DFT (r2SCAN) run on Mg3Ga [#194] finished: hyperbolic spectral bandwidth Δ(ħω) = 0.00 eV, average interband dielectric loss factor ε″ over the 800–2500 nm band = 56
DFT (r2SCAN) run on Fe5RhAl6 [#65] finished: atomic volume = 12.7 Å3/atom
r²SCAN+rVV10 run on Au2(SeO3)2(SeO4) [Cmc21] finished: m*h,b = 1.8 m0, mh* (∥ a) = 3.2 m0, m*h,∥c = 34 m0
r²SCAN+rVV10 run on C8H5BrO4 [#2] finished: stiffness coefficient c45 = 9.4 GPa, stiffness coefficient c46 = 8.0 GPa, stiffness coefficient c56 = 6.8 GPa
DFT (r2SCAN) run on HfNi6Si4 [#187] finished: bulk modulus B = 207 GPa
r²SCAN+rVV10 run on AgSbTe [#12] finished: bulk modulus divided by modulus of rigidity = 3.52, longitudinal sound velocity vL = 3.12 km s⁻¹, S-wave velocity VS = 1.42 km s⁻¹, mean acoustic wave velocity = 1.60 km s⁻¹, Debye characteristic temperature = 159 K, minimum lattice contribution to the thermal conductivity = 0.37 W m⁻¹ K⁻¹
r²SCAN+U+rVV10 shifted to the HSE06 gap run on RbCoAsCl6 [C2] finished: index of refraction for c-polarized light (589 nm) = 1.92, refractive index along the a axis at 589 nm = 1.97, index of refraction along b at a wavelength of 589 nm = 1.97
DFT (r2SCAN) run on Y8GeP3S4 [#166] finished: Y–P nearest-neighbor distance = 2.79 Å, Y–Ge nearest-neighbor distance = 2.80 Å, Y–S nearest-neighbor distance = 2.84 Å
DFT (r2SCAN) run on HfPd9Cu2 [#123] finished: E_f = -0.34 eV per atom
r²SCAN+rVV10 run on C8H9NO6 [#7] finished: electron DOS mass mde = 3.4 m0, effective conduction band density of states (300 K) = 1.5e+20 per cm³, energy separation to the next conduction band = 0.00 eV, hole effective mass = 3.9 m0, DOS effective mass m*_DOS (holes) = 5.5 m0, 300 K effective density of valence-band states NV = 3.2e+20 per cm³
r²SCAN+rVV10 run on antimony trisulfide [#2] finished: DOS effective mass m*_DOS (holes) = 2.0 m0, 300 K effective density of valence-band states NV = 7e+19 per cm³, energy separation between the two highest valence bands = 0.14 eV
DFT (r2SCAN) run on Mg4Pt7Si6 [#229] finished: solar energy absorption of an opaque layer = 48 %, VLT (10 nm film) = 18 %, average interband dielectric loss factor ε″ over the 800–2500 nm band = 15